DFT-r2SCAN gives tetragonal Li4Pd2TlGe (P-4m2) a width of hyperbolic range of 0.00 eV and a mean interband ε2 from 800 to 2500 nm of 33.
DFT-r2SCAN predicts that tetragonal YPtSi (I41md) has a width of hyperbolic range of 0.00 eV and a mean interband ε2 from 800 to 2500 nm of 30.
DFT-r2SCAN gives monoclinic Fe3Ir (P2/m) a width of hyperbolic range of 0.00 eV and a mean interband ε2 from 800 to 2500 nm of 45.
DFT-r2SCAN predicts that Y3IrS2 (I4/mmm) has a width of hyperbolic range of 0.00 eV and a mean interband ε2 from 800 to 2500 nm of 9.8.
DFT-r2SCAN predicts that La2MnAuC (P4/mmm) has a width of hyperbolic range of 0.00 eV and a mean interband ε2 from 800 to 2500 nm of 28.
DFT-r2SCAN predicts that LaIrCuGa2 (P4/nmm) has a width of hyperbolic range of 0.00 eV and a mean interband ε2 from 800 to 2500 nm of 36.
DFT-r2SCAN gives tetragonal Tb2CoGa8 (P4/mmm) a width of hyperbolic range of 0.00 eV and a mean interband ε2 from 800 to 2500 nm of 37.
DFT-r2SCAN predicts that C14 Laves phase Na2Ba has a width of hyperbolic range of 0.00 eV and a mean interband ε2 from 800 to 2500 nm of 29.
DFT-r2SCAN predicts that tetragonal Ca2IrAgN (P4/mmm) has a width of hyperbolic range of 0.00 eV and a mean interband ε2 from 800 to 2500 nm of 15.
DFT-r2SCAN predicts that Sc2SnN (R-3m) has a width of hyperbolic range of 0.00 eV and a mean interband ε2 from 800 to 2500 nm of 29.
DFT-r2SCAN predicts that Ta3Nb4 (I4/mmm) has a width of hyperbolic range of 0.00 eV and a mean interband ε2 from 800 to 2500 nm of 8.0.
DFT-r2SCAN gives hexagonal La2Mg6Zn3 (P-62m) a width of hyperbolic range of 0.00 eV and a mean interband ε2 from 800 to 2500 nm of 52.
DFT-r2SCAN gives tetragonal MgRu4Si3 (P4/mmm) a width of hyperbolic range of 0.00 eV and a mean interband ε2 from 800 to 2500 nm of 5.1.
DFT-r2SCAN predicts that orthorhombic Nb13W3 (Amm2) has a width of hyperbolic range of 0.00 eV and a mean interband ε2 from 800 to 2500 nm of 18.
DFT-r2SCAN predicts that tetragonal Cs2KPa2O7 (I4/mmm) has a width of hyperbolic range of 0.05 eV and a mean interband ε2 from 800 to 2500 nm of 3.6.
DFT-r2SCAN predicts that orthorhombic FeCo7 (Immm) has a width of hyperbolic range of 0.00 eV and a mean interband ε2 from 800 to 2500 nm of 17.